Simulation summary

formula, theory, valence offset (film less substrate) [eV], conduction offset (film less substrate) [eV]
BaBr2 (101) with a CaZn2As2 (10-11) overlayer, r2SCAN+rVV10 with HSE06 band edges, 3.47, -0.51